Computed values

Task: estimate the r²SCAN on HSE06 geometries result for interstitial Ta in beta-Si3N4 (space group P63/m) (charge +1, spin 1, about S6 symmetry, nucleus: Ta with 6 N at 2.40 to 2.41 Å, part of the defect and with the most spin).
Answer: net spin on the atom (in its Voronoi cell) 1.482 electrons

Task: estimate the r²SCAN on HSE06 geometries result for the C_{O}–Va_{O} pair in monoclinic ZrO2 (space group P2_1/c) (charge +1, spin 1/2, on the O site with 4 Zr at a mean 2.21 Å and the O site with 3 Zr at a mean 2.09 Å, about C1 symmetry, nucleus: O with 4 Zr at 2.16 to 2.27 Å, 2.62 Å from the atom with the most spin) (remark: this charge is never the stable one).
Answer: net spin on the atom (in its Voronoi cell) 0.059 electrons

Q: What does DD-PBE0 on HSE06 geometries give for the Al_{Si}–N_{Si} pair in Si-I (charge -1, spin 1/2, about Cs symmetry, nucleus: Si with 4 Si at 2.35 to 2.36 Å, 5.84 Å from the atom with the most spin, mean of 2 alike)?
A: The net spin on the atom (in its Voronoi cell) is 0.019 electrons.

Task: estimate the PBEsol on HSE06 geometries result for a Va_{O} center in monoclinic HfO2 (space group P2_1/c) (charge +1, spin 1/2, on the O site with 3 Hf at a mean 2.08 Å, about C1 symmetry, nucleus: Hf with 6 O at 2.03 to 2.17 Å, 4.1 Å from the atom with the most spin).
Answer: net spin on the atom (in its Voronoi cell) 0.180 electrons

Q: What does HSE give for a F_{i} center in zinc-blende SiGe (an ordered alloy, charge 0, spin 1/2, about Cs symmetry, nucleus: Ge with 1 F at 2.20 Å and 3 Si at 2.36 Å, with the most spin) (remark: this charge is never the stable one)?
A: The net spin on the atom (in its Voronoi cell) is 0.312 electrons, the net s spin on the atom (in its PAW sphere) is 0.024 electrons, the net p spin on the atom (in its PAW sphere) is 0.141 electrons and the net d spin on the atom (in its PAW sphere) is 0.006 electrons.

Task: estimate the r²SCAN on HSE06 geometries result for a Va_{Sn} center in tetragonal rutile SnO2 (charge -3, spin 1/2, about C1 symmetry, nucleus: Sn with 6 O at 1.94 to 2.10 Å, 4.74 Å from the atom with the most spin).
Answer: net spin on the atom (in its Voronoi cell) 0.000 electrons

Q: What does PBEsol on HSE06 geometries give for Ge on Hf's site in HfZrO4 (space group Pc) (polar orthorhombic phase, Hf and Zr in alternate (001) planes, charge +1, spin 1/2, about C1 symmetry, nucleus: Hf with 7 O at 2.09 to 2.25 Å, 3.7 Å from the atom with the most spin)?
A: The net spin on the atom (in its Voronoi cell) is -0.002 electrons.

Q: What does DD-PBE0 on HSE06 geometries give for the Va_{O}–Va_{O} pair in HfSiO4 (space group I4_1/amd) (charge +1, spin 1/2, about C2v symmetry, nucleus: Hf with 6 O at 2.09 to 2.21 Å, 2.93 Å from the atom with the most spin)?
A: The net spin on the atom (in its Voronoi cell) is 0.095 electrons.

Task: estimate the r²SCAN on HSE06 geometries result for a B_{Si} center in 4H-SiC (4H polytype, charge 0, spin 1/2, on the hexagonal site of Si, about Cs symmetry, nucleus: Si with 4 C at 1.86 to 1.89 Å, 1.86 Å from the atom with the most spin).
Answer: net spin on the atom (in its Voronoi cell) 0.003 electrons

Q: What does PBEsol on HSE06 geometries give for the C_{Si}–Va_{Si} pair in α-quartz SiO2 (space group P3_221) (charge -3, spin 1/2, about C1 symmetry, nucleus: Si with 4 O at 1.58 to 1.65 Å, 3.59 Å from the atom with the most spin) (remark: HSE06, which gave the structure, may spread the hole too far)?
A: The net spin on the atom (in its Voronoi cell) is 0.017 electrons.

Task: estimate the DD-PBE0 on HSE06 geometries result for a Va_{In} center in zinc-blende InP (space group F-43m) (charge -2, spin 1/2, about C3v symmetry, nucleus: P with 4 In at 2.56 to 2.58 Å, 4.08 Å from the atom with the most spin, mean of 3 alike).
Answer: net spin on the atom (in its Voronoi cell) 0.043 electrons

Q: What does PBEsol on HSE06 geometries give for Fe on Si's site in Si2N2O (space group Cmc21) (charge +1, spin 3/2, about C1 symmetry, nucleus: Si with 1 O at 1.61 Å and 3 N at 1.71 to 1.75 Å, 3.04 Å from the atom with the most spin) (remark: the ground state is unsure)?
A: The net spin on the atom (in its Voronoi cell) is 0.018 electrons.